Formula, Symmetry, Case, Method, Calculated band gap [eV]
V5MnSi2, P-4m2, +1.5% uniaxial strain along [001], DFT-PBEsol, 0.00
hafnium oxide Hf2O, No. 136, -, DFT-PBEsol, 0.00
AgCoRhF6, P312, -, PBEsol+U, 1.49
Sr2BiSbO2Te3, Cm, -, HSE12s, 0.97